Simulation summary

Within r2SCAN with HSE06's shift, 50.4Nb2O5·34.6SiO2·15GeO2 glass (remark: a learned potential made the glass) is found to have a theoretical E_Tauc of 4.42 eV and a real part of the refractive index at 633 nm of 1.892.
Within r2SCAN with HSE06's shift, Hf0.62Si0.25Zr0.13O0.858N0.761 glass (remark: a learned potential made the glass) is found to have a theoretical E_Tauc of 3.48 eV and a real part of the refractive index at 633 nm of 2.302.
amorphous Hf0.52La0.28Al0.2O0.97N0.52 was studied in r2SCAN with HSE06's shift (remark: a learned potential made the glass), where its theoretical E_Tauc equals 3.60 eV and its real part of the refractive index at 633 nm equals 2.237.
Within r2SCAN with HSE06's shift, amorphous In59Al22Sn19 oxide (remark: a learned potential made the glass) is found to have a theoretical E_Tauc of 2.44 eV and a real part of the refractive index at 633 nm of 2.029.
68.4SiO2·20.4Na2O·11.2Al2O3 glass was studied in r2SCAN with HSE06's shift (remark: a learned potential made the glass), where its theoretical E_Tauc equals 5.97 eV and its real part of the refractive index at 633 nm equals 1.490.
Within r2SCAN with HSE06's shift, amorphous Ge40Te42Se18 (remark: a learned potential made the glass; this method failed a lab check: Tauc gap, between like materials) is found to have a theoretical E_Tauc of 0.510 eV.
Within r2SCAN with HSE06's shift, amorphous In69Mg16W15 oxide (remark: a learned potential made the glass) is found to have a theoretical E_Tauc of 3.25 eV and a real part of the refractive index at 633 nm of 2.085.
amorphous Si94P6 oxide was studied in r2SCAN with HSE06's shift (remark: a learned potential made the glass), where its theoretical E_Tauc equals 7.62 eV and its real part of the refractive index at 633 nm equals 1.467.
59HfO2·23ZrO2·10MgO·8TiO2 glass was studied in r2SCAN with HSE06's shift (remark: a learned potential made the glass), where its theoretical E_Tauc equals 4.69 eV and its real part of the refractive index at 633 nm equals 2.104.
Within r2SCAN with HSE06's shift, Ge30As24Te15Se31 glass (remark: a learned potential made the glass; this method failed a lab check: Tauc gap, between like materials) is found to have a theoretical E_Tauc of 0.805 eV.
Within r2SCAN with HSE06's shift, amorphous Ge27Se39Te24S10 (remark: a learned potential made the glass; this method failed a lab check: Tauc gap, between like materials) is found to have a theoretical E_Tauc of 1.12 eV.
Within r2SCAN with HSE06's shift, Ge24As42Te34 glass (remark: a learned potential made the glass; this method failed a lab check: Tauc gap, between like materials) is found to have a theoretical E_Tauc of 0.593 eV.
amorphous Ta61Zr22Mg17 oxide was studied in r2SCAN with HSE06's shift (remark: a learned potential made the glass), where its theoretical E_Tauc equals 4.83 eV and its real part of the refractive index at 633 nm equals 2.089.
amorphous As24Te55Se21 was studied in r2SCAN with HSE06's shift (remark: a learned potential made the glass; this method failed a lab check: Tauc gap, between like materials), where its theoretical E_Tauc equals 0.786 eV.
Within r2SCAN with HSE06's shift, 63.9SiO2·26.5Y2O3·9.5Al2O3 glass (remark: a learned potential made the glass) is found to have a theoretical E_Tauc of 6.45 eV and a real part of the refractive index at 633 nm of 1.723.
amorphous Ge33Te61Se6 was studied in r2SCAN with HSE06's shift (remark: a learned potential made the glass; this method failed a lab check: Tauc gap, between like materials), where its theoretical E_Tauc equals 0.520 eV.
Ga30In10Te60 glass was studied in r2SCAN with HSE06's shift (remark: a learned potential made the glass; this method failed a lab check: Tauc gap, between like materials), where its theoretical E_Tauc equals 0.858 eV.
Within r2SCAN with HSE06's shift, (TiO2)0.5(SiO2)0.34(ZrO2)0.16 glass (remark: a learned potential made the glass) is found to have a theoretical E_Tauc of 4.35 eV and a real part of the refractive index at 633 nm of 2.015.
Within r2SCAN with HSE06's shift, amorphous Ge16Se54S30 (remark: a learned potential made the glass; this method failed a lab check: Tauc gap, between like materials) is found to have a theoretical E_Tauc of 2.05 eV.
Within r2SCAN with HSE06's shift, amorphous Ti62Zr24Al7Si7 oxide (remark: a learned potential made the glass) is found to have a theoretical E_Tauc of 4.18 eV and a real part of the refractive index at 633 nm of 2.242.
Within r2SCAN with HSE06's shift, 44.9Al2O3·37.7HfO2·17.4TiO2 glass (remark: a learned potential made the glass) is found to have a theoretical E_Tauc of 4.51 eV and a real part of the refractive index at 633 nm of 1.898.
Within r2SCAN with HSE06's shift, Sb40Te39Se21 glass (remark: a learned potential made the glass; this method failed a lab check: Tauc gap, between like materials) is found to have a theoretical E_Tauc of 0.859 eV.
Within r2SCAN with HSE06's shift, Sb60Te10Se30 glass (remark: a learned potential made the glass; this method failed a lab check: Tauc gap, between like materials) is found to have a theoretical E_Tauc of 0.394 eV.
61.5HfO2·18.3Al2O3·20.1SiO2 glass was studied in r2SCAN with HSE06's shift (remark: a learned potential made the glass), where its theoretical E_Tauc equals 5.79 eV and its real part of the refractive index at 633 nm equals 1.879.
Within r2SCAN with HSE06's shift, amorphous Nb39La35Al26 oxide (remark: a learned potential made the glass) is found to have a theoretical E_Tauc of 4.67 eV and a real part of the refractive index at 633 nm of 2.030.
Ge44As21Te35 glass was studied in r2SCAN with HSE06's shift (remark: a learned potential made the glass; this method failed a lab check: Tauc gap, between like materials), where its theoretical E_Tauc equals 0.416 eV.
Within r2SCAN with HSE06's shift, Ge20Te30Se50 glass (remark: a learned potential made the glass; this method failed a lab check: Tauc gap, between like materials) is found to have a theoretical E_Tauc of 1.04 eV.
Within r2SCAN with HSE06's shift, Al0.56La0.3Hf0.14O1.283N0.192 glass (remark: a learned potential made the glass) is found to have a theoretical E_Tauc of 4.77 eV and a real part of the refractive index at 633 nm of 1.933.
50TiO2·16.3Al2O3·17.4HfO2·16.3SiO2 glass was studied in r2SCAN with HSE06's shift (remark: a learned potential made the glass), where its theoretical E_Tauc equals 4.27 eV and its real part of the refractive index at 633 nm equals 2.007.
(In2O3)0.77(WO3)0.23 glass was studied in r2SCAN with HSE06's shift (remark: a learned potential made the glass), where its theoretical E_Tauc equals 2.92 eV and its real part of the refractive index at 633 nm equals 2.129.
amorphous Al61Mg31Si8 oxide was studied in r2SCAN with HSE06's shift (remark: a learned potential made the glass), where its theoretical E_Tauc equals 5.25 eV and its real part of the refractive index at 633 nm equals 1.661.
Within r2SCAN with HSE06's shift, 64.8HfO2·11.7La2O3·23.5SiO2 glass (remark: a learned potential made the glass) is found to have a theoretical E_Tauc of 5.73 eV and a real part of the refractive index at 633 nm of 1.979.